DFT results

* CoSnCl5F [P1], 2 GPa: DFT (r2SCAN) calculated bandgap energy 1.55 eV
* Sc9Hf2Zr intermetallic [Immm], uniaxial [010] strain of -0.75%: HSEsol calculated bandgap energy 0.00 eV
* cesium lithium iodide Cs2Li3I5 [C2/m], 6 GPa: N12-SX calculated bandgap energy 4.37 eV
* cesium silver phosphide Cs3Ag3P2 [R-3m]: MVS calculated bandgap energy 1.89 eV
* lithium sodium chloride LiNaCl2 [I-42d]: hybrid DFT (HSE06) calculated bandgap energy 6.58 eV
* Ca6Se3Te2S [C2/m]: DD-RSH-CAM calculated bandgap energy 3.26 eV
* Ti3Zr intermetallic [P-6m2]: DFT (r2SCAN) calculated bandgap energy 0.00 eV [measured: Ti0.75Zr0.25 (alloy, α (hcp), P63/mmc): band gap 0 eV (a metal, no gap)]
* ramsdellite TiO2 [Pnma]: optPBE-vdW calculated bandgap energy 2.53 eV [measured: TiO2 (anatase, I41/amd): band gap 3.18 eV]
* Ca2MgPAs [Cmc21]: M11 calculated bandgap energy 6.48 eV
* potassium strontium cadmium chloride K2SrCdCl6 [Fm-3m]: hybrid DFT (HSE06) calculated bandgap energy 5.57 eV
* SrAg2Ga [R-3m], +1.6% uniaxial strain along [1-100]: hybrid DFT (HSE06) calculated bandgap energy 0.00 eV
* K4Na2AsSb [P-6m2]: r²SCAN0 calculated bandgap energy 1.63 eV
* wurtzite MgTe, sheared by +1.5% between the [11-20] and [0001] axes: hybrid DFT (HSE06) calculated bandgap energy 3.27 eV [measured: unstrained MgTe (β, wurtzite, P63mc): band gap 3.49 eV (direct)]
* Hf4SSe5Te2 [Pm]: hybrid DFT (HSE06) calculated bandgap energy 0.25 eV
* Pt2SSe3 [Cm], at 4 GPa: MS-PBEl calculated bandgap energy 0.00 eV
* CaPtSiGe2 [I4mm], -1.2% biaxial strain in the (110) plane: HISS calculated bandgap energy 0.00 eV